Task: estimate the RPBE-D3//r2SCAN+rVV10 result for Hf(NEt2)4 adsorbed on amorphous SiO2 with 4.1 OH per nm² (undissociated, 0.34 molecules/nm²) (remark: the same calculation in r2SCAN+rVV10 missed its lab check; one small patch, and a learned potential made the glass; the surface is metastable, as it has a lower form; at best metastable, as a reacted form is lower in r2SCAN+rVV10).
Answer: adsorption energy (negative if bound) -1.29 eV